Calculated properties

Calculations on an O atom (bonded to 1 In, 1 Ga and 2 Zn; to 1 In, 2 Ga and 1 Zn without the defect; 3.53 Å from the defect) at interstitial H (charge -1; as a hydroxyl; nearest metals Zn at 2.4 Å, Ga at 2.5 Å, Ga at 2.5 Å, In at 2.7 Å and Zn at 3.2 Å) in amorphous InGaZnO4 with DFT-r2SCAN (remark: not checked against measurements; a learned potential made the glass; metals trap two of the electrons, and in HSE06 such forms are almost never as stable as charge +1; includes a lasting rearrangement of the glass; without the cell's charged background, about 0.2 eV higher per unit of positive charge; with the core hole its sign may differ) yield an initial-state O 1s binding-energy shift (relative to its element's mean in the defect-free film) of -0.07 eV and an initial-state O 1s binding-energy shift (relative to the same atom without the defect) of 0.17 eV.